Simulation summary

Formula & Space group & System & Method & Remark & Result \\
\hline
Sb$_{2}$GeS & I-42d & - & HSE06 & - & density of states within about 0.2 eV of the Fermi energy 0.450 states/eV per atom \\
ZrCuSiP & P4/nmm & - & r2SCAN & - & phonon resistivity ρ$_{ph}$ perpendicular to c at T = 300 K 12.25 μΩ cm; phonon-induced electrical resistivity in the c direction at 300 K 34.27 μΩ cm; electron-phonon coupling parameter 0.160; electronic mean free path at T = 300 K 21.29 nm \\
In$_{4}$ScLuS$_{8}$ & C2/m & - & HSE06 & - & density of states within about 0.4 eV of the Fermi energy 0.330 states/eV per atom; formation energy referenced to the Imma phases of ScIn$_{2}$S$_{4}$ and LuIn$_{2}$S$_{4}$ 3.185 meV atom⁻¹ \\
Sn$_{2}$AlGaCo$_{4}$ & Pmmm & - & HSE06 & - & density of states within about 0.2 eV of the Fermi energy 0.235 states/eV per atom; spin polarisation in the vicinity of the Fermi level -17.61 %; maximum atom-resolved spin moment 1.113 Bohr magnetons \\
Zr$_{4}$Ti & I4/m & - & rev-vdW-DF2 & doubtful: it includes the strain energy of another functional's geometry & ΔH$_{f}$ 0.06 eV atom⁻¹ \\
TiVMoIr & F-43m & - & PBEsol & - & lowest zone-center optical phonon frequency (negative if imaginary) 195.0 cm⁻¹; electron-phonon coupling parameter 0.168; electronic mean free path at T = 300 K 17.87 nm \\
HgLaMg$_{2}$P$_{3}$ & P6$_{3}$/mmc & - & HSE06 & - & bulk modulus B 66 GPa \\
RhLa$_{2}$ & R-3m & - & r2SCAN & without LO-TO splitting & ω$_{max}$(Γ) 129 cm⁻¹ \\
CaMgSe2 & P4/mmm & - & optB88-vdW & - & electron band mass 0.27 mₑ \\
LuLi$_{3}$Br$_{6}$ & R3 & - & r2SCAN & - & ε$_{s}$ 10.9 \\
KLiSTe$_{4}$ & I-4 & - & SCAN & - & ΔH$_{f}$ -0.21 eV atom⁻¹ \\
Zn2SeTe & P3m1 & - & r2SCAN & - & ΔH$_{f}$ -0.67 eV atom⁻¹ \\
MgPt6Pd & Fm-3m & - & LDA & - & Voigt–Reuss–Hill shear modulus 83.31 GPa; Hill-averaged Young's modulus 225.9 GPa; stiffness matrix element C11 337.7 GPa; stiffness matrix element C12 222.4 GPa; stiffness matrix element C44 106.6 GPa; Poisson's ratio (Voigt–Reuss–Hill average) 0.356 \\
rhodium diarsenide (RhAs$_{2}$) & P2$_{1}$/c & - & r2SCAN & - & ⟨d⟩ from the Rh site to its 6 NNs 2.469 Å \\
CdMg$_{2}$CaO$_{4}$ & Cmmm & (001) biaxial strain, ε$_{∥}$ = +3%, ε$_{⊥}$ = 0 & r²SCAN+D3(BJ)-ATM & without LO-TO splitting & ω$_{max}$(Γ) 550 cm⁻¹ \\
Zr$_{3}$Y & P4/mmm & - & AM05 & - & mean atomic volume 24.2 Å³/atom \\
WMo$_{3}$N$_{4}$ & P-6m2 & - & PBEsol & - & density of states within about 0.2 eV of the Fermi energy 0.519 states/eV per atom \\
SnSi$_{5}$C$_{6}$ & P1 & - & PBEsol & - & mass density 3.960 g cm⁻³; average nearest-neighbor distance 1.771 Å; a 5.501 Å; length of lattice vector b 5.543 Å; c-axis lattice parameter 5.601 Å; mean separation ⟨d⟩ between silicon and its 2 closest neighbors 1.921 Å \\
Ra$_{2}$Rb$_{2}$S$_{3}$ & C2/m & - & PBEsol & - & mean atomic volume 41.8 Å³/atom \\
AuPdSc$_{2}$ & Fm-3m & - & PBEsol+SOC & - & density of states within about 0.2 eV of the Fermi energy 0.752 states/eV per atom \\
Tl$_{2}$BaAs$_{2}$ & R-3m & - & MACE-MPA-0 (machine-learned potential) & - & Voigt–Reuss–Hill shear modulus 13.41 GPa; Hill-averaged Young's modulus 34.75 GPa; stiffness matrix element C11 49.47 GPa; stiffness matrix element C12 12.60 GPa; stiffness matrix element C13 20.74 GPa; stiffness matrix element C33 48.68 GPa \\
SrTeF$_{6}$ & C2/m & - & SG4 & - & computed band gap E$_{g}$ 4.44 eV \\
YLaAl4 & F-43m & on the lattice of YScAl4 & r2SCAN & without LO-TO splitting & ω$_{max}$(Γ) 427 cm⁻¹ \\
Sn$_{9}$Si & I-4 & - & HSE06 & - & computed band gap E$_{g}$ 0.00 eV \\